Computed values

PW91 run on Cr1 V1 (space group Pm-3m, cubic) finished: density of states within about 0.4 eV of the Fermi level = 0.894 states/eV per atom